Computed values

Mn8Co13Sb8 (F-43m) | r2SCAN | bulk modulus B: 149 GPa
Ni12GaTe20Cl3 (C2/m) | r²SCAN+rVV10 | magnetic moment per atom: 0.00 Bohr magnetons per atom
Ca3V2O8 (Fddd) | HSE06 | calculated electronic band gap: 4.88 eV; vs expt.: Ca3V2O8 (R3c): optical gap = 3.5 eV (fundamental absorption boundary, optical absorption)
CaYNiGa2Si (I-4m2) | r2SCAN | average volume per atom: 19.7 Å³/atom
NaSr4GaAs2Te3 (C2/c), (12-6) slab | r²SCAN+rVV10 | specific surface energy: 0.43 J/m2
Si2(CN2)N2 (Aea2) | r2SCAN | magnetic moment per atom: 0.00 Bohr magnetons per atom
Ni3Si4O12 (P-1) | r²SCAN+U | magnetic moment per atom: 0.00 Bohr magnetons per atom
CrTi4N5 (I4/mmm), neutral vacancy on the N sublattice | r2SCAN | net magnetic moment of the vacancy supercell relative to the pristine supercell: 0.89 Bohr magnetons
Be2NiAl2GeO8 (P2_1/m) | r²SCAN+U | elastic shear modulus: 139 GPa | elastic modulus (E): 345 GPa
ZrPt6Sn (Fm-3m), (111) surface, slab: large | the study of adsorption in BEEF-vdW (on RPBE's structures) | BEEF-vdW ensemble spread of the O* binding energy: 0.19 eV
Mg2HgS3 (Cmc2_1), P on the S site | r²SCAN+rVV10, against HSE06's band edges | acceptor-related photoluminescence band maximum ħω_max: 1.26 eV | classical capture barrier: 0.76 eV
Sc2ZrGa (Cmcm) | r2SCAN | calculated electronic band gap: 0.00 eV
NiSnO3 (Pna2_1) | HSE06 | magnetic moment per atom: 0.00 Bohr magnetons per atom
CoTa2Te6 (C2/m) | r²SCAN+rVV10 (remark: the magnetic order is undecided) | largest local moment: 1.02 Bohr magnetons | magnetization: 0.00 T | spin polarization ratio at the Fermi energy (absolute value): 0.00 % | energy by which FM order is favored over the best competing order: -2.4 meV per magnetic atom
spinel Co3O4 | r²SCAN+U | calculated electronic band gap: 2.38 eV
Pt5Te7 (P3m1) | r²SCAN+D4 | average volume per atom: 23.5 Å³/atom